Calculated properties

| Formula | Symmetry | Case | Functional | Remark | Result |
|---|---|---|---|---|---|
| ZrTeS<sub>4</sub> | No. 12 | two-dimensional (2D) nanosheet, 2-layer slab | HSE06+D3 | - | cleavage energy E<sub>cl</sub> 0.23 J/m² |
| Ba<sub>9</sub>In<sub>4</sub>(101) surface | No. 87 | 16.2 Å thick layer | PET-OMAD-S (machine-learned potential) | - | specific surface energy 0.30 J/m² |
| MgHfSn2 | R-3m | (10-10) surface, 8.6 Å film | HSE06 | - | work function 3.79 eV |
| Be<sub>3</sub>Zn<sub>3</sub>SeTe<sub>5</sub> | No. 156 | substitutional boron on the beryllium site (site 1 of 3), 1 of 9 replaced | r2SCAN | - | a-axis lattice constant 4.101 Å; lattice parameter c 20.20 Å; average distance from the dopant site to its 4 nearest neighbors 2.362 Å; relative change in mean atomic volume -0.605 % |
| V<sub>4</sub>In<sub>2</sub>CN | No. 164 | substitutional phosphorus on the carbon site, 1 of 4 replaced | r2SCAN | - | substitution energy E<sub>sub</sub> 1.07 eV |
| AlB<sub>2</sub>N<sub>3</sub> | No. 6 | neutral nitrogen vacancy (site 2 of 6), 48-atom simulation cell | LDA | - | theoretical maximum bandgap in the neighbourhood of the Fermi energy 1.979 eV; theoretical energy separation between the highest filled and lowest empty states 0.120 eV |
| In<sub>2</sub>Ga<sub>4</sub>PAs<sub>5</sub> | No. 8 | substitutional lead on the indium site (next to 2 As and 2 P), 1 of 6 replaced | HSE06 | - | theoretical maximum bandgap in the neighbourhood of the Fermi energy 0.449 eV; theoretical energy separation between the highest filled and lowest empty states 0.000 eV |
| HgC<sub>4</sub>N<sub>2</sub>H<sub>4</sub>Br<sub>2</sub>(100) surface | No. 12 | 11.9 Å thick layer | MS2 | - | ionization potential (IP) 5.91 eV |
| TaNb<sub>4</sub>CN<sub>4</sub>(110) surface | No. 107 | 4.4 Å thick layer | SevenNet-l3i5 (machine-learned potential) | - | specific surface energy 1.14 J/m² |
| ordered TiTa<sub>2.5</sub>Nb<sub>0.5</sub> | No. 139 | neutral niobium-on-titanium antisite defect, 32-atom cell, chemical potentials of the pure elements | HSE06 | doubtful: it includes the strain energy of another functional's geometry | formation energy -0.40 eV |
| Yb<sub>2</sub>MnS<sub>4</sub> thiospinel | - | neutral ytterbium-on-manganese antisite defect, 28-atom cell, chemical potentials of the pure elements | PBEsol | doubtful | formation energy -2.94 eV |
| ThCr2Si2-type BaRu2As2 | I4/mmm | - | r2SCAN | - | cell volume per atom 21.5 Å3/atom |
| NiBiO<sub>4</sub>(110) surface | No. 109 | 9.5 Å thick layer | HSE06 | - | CBM depth below vacuum 6.48 eV |
| Zr3SnTe8 | P63mc | neutral Zr interstitial, 24-atom cell, from the pure elements | PET-OMat-S (machine-learned potential) | - | formation energy -2.88 eV |
| Pd<sub>2</sub>Cu<sub>7</sub>(11-20) surface | No. 162 | 6.8 Å thick layer | BEEF-vdW | - | DOS near E<sub>F</sub> (about ±0.2 eV) 0.392 states/eV per atom |
| Mg<sub>3</sub>Sc<sub>4</sub>Cu | No. 123 | substitutional lithium on the magnesium site (13-fold site), 1 of 12 replaced | HSE06 | - | DOS near E<sub>F</sub> (about ±0.4 eV) 0.626 states/eV per atom |
| platinum dialuminide (PtAl<sub>2</sub>) | - | (311) surface slab, ca. 7 Å thick, outermost aluminum exchanged for nickel | SOGGA | - | work function 4.21 eV |
| YSc4AlN6 | P3m1 | Sn substituting for Sc (site 3 of 4), 25% Sn | HSE06 | - | theoretical maximum bandgap in the neighbourhood of the Fermi energy 1.363 eV; theoretical energy separation between the highest filled and lowest empty states 0.000 eV |
| Si<sub>7</sub>C<sub>3</sub>Ge<sub>4</sub> | No. 8 | neutral silicon vacancy (site 7 of 7), 42-atom cell, chemical potentials of the pure elements | PET-MAD-S 1.6 (machine-learned potential) | - | formation energy 0.90 eV |
| Y3Co | Pnma | (001) surface, 12.3 Å film | HSE06 | - | work function 3.24 eV |
| PbSnSe<sub>2</sub>(11-20) surface | No. 166 | 10.6 Å thick layer | PBEsol | - | work function 4.18 eV |
| MgHf<sub>2</sub>Ni<sub>2</sub> | No. 127 | - | r²SCAN+rVV10 | - | formation enthalpy -0.36 eV per atom |
| ZrTiAs | No. 139 | - | SCAN+rVV10 | - | theoretical band gap E<sub>g</sub> 0.00 eV |
| Sc3SiSe2 | C2/c | neutral Sc vacancy (site 2 of 2), 36-atom cell, from the pure elements | PBEsol | doubtful | formation energy 3.04 eV |